Calculated properties

r²SCAN+rVV10 predicts that cubic C(110) on top of IrO2(100), which rearranged (remark: an idealized interface; this method failed its lab check) has a reciprocal of the relaxed-ion interface capacitance per unit area of -1.1 m²/F and an excess equivalent oxide thickness Δt_eq with ions relaxed in the field of -0.4 Å.
r²SCAN+rVV10 with HSE06 band edges gives SnSe2(0001) on an OsSi(100) substrate a ΔE_v (SnSe2 relative to OsSi) of -1.04 eV and a ΔE_c (SnSe2 relative to OsSi) of -0.57 eV.
r²SCAN+rVV10 with HSE06 band edges predicts that hexagonal NbN(10-11)/SiO2(100) [P4_12_12] (remark: this method failed a lab check: a barrier's change between two metals on one substrate) has a barrier height Φ_Bn of 2.68 eV and a barrier height Φ_Bp of 4.88 eV.
r²SCAN gives crystalline W3Al in contact with amorphous Al2O3, with 2 O/nm² at the interface (remark: a learned potential made the glass; this method failed its lab check) an effective workfunction Φ_eff of 4.408 eV.
r²SCAN+rVV10 predicts that I-42d ZnSiAs2(100) on F-43m BeTe(100), fit 2 (remark: not checked against measurements) has a ΔE_v (ZnSiAs2 relative to BeTe) of -0.21 eV and a ΔE_c (ZnSiAs2 relative to BeTe) of -0.91 eV.
r²SCAN+rVV10 predicts that P-4m2 AlGaAs2(100) [zincblende (110)] on Fm-3m CrN(100) has an interface separation energy of 1.05 J/m², a closest atomic contact across the interface of 1.95 Å and an interface dipole barrier of 1.11 eV.
r²SCAN gives C in place of Ge at the interface of NiGe(010) on Ge(001) (1.55×10¹⁴ per cm²) (remark: an idealized interface; this method failed its lab check) an E(impurity at interface) − E(impurity in bulk Ge) of -0.82 eV, an interfacial segregation energy relative to bulk NiGe of -0.99 eV and a partitioning energy (bulk NiGe minus bulk Ge) of 0.17 eV.
r²SCAN gives Ta2Ni on GaAs(001) a specific interfacial energy of 0.77 J/m².
r²SCAN with HSE06 band edges gives a TaGe2 contact on AlGaN2(10-10) (remark: this method failed its lab check) a barrier height Φ_Bn of 1.63 eV and a barrier height Φ_Bp of 2.56 eV.
r²SCAN with HSE06 band edges gives a Eu contact on ZnO(0001) (remark: this method failed its lab check) a barrier height Φ_Bn of -0.53 eV and a barrier height Φ_Bp of 3.03 eV.
r²SCAN with HSE06 band edges predicts that an YSi contact on Si(100), with interfacial La (remark: this method failed its lab check) has a barrier height Φ_Bn of 0.31 eV and a barrier height Φ_Bp of 0.81 eV.
r²SCAN+rVV10 gives MnPt(110) on top of c-BN(110) a closest atomic contact across the interface of 2.00 Å and an interface dipole barrier of -0.69 eV.